With r2SCAN+rVV10, we obtain for YScPd2 (space group Fm-3m, #225) a calculated band gap of 0.00 eV.

Calculations on a 8-micron film of 2H Ga3InN4 doped to a level of 2 x 10^15 per cm³ with Quantum ESPRESSO (PBE) yield a breakdown voltage of 347 V, a log10 of the tunnelling current at breakdown of -1.86 A/cm², an electrons' drift velocity at breakdown of 1.79 10⁷ cm/s and a holes' ionisation threshold of 2.01 eV.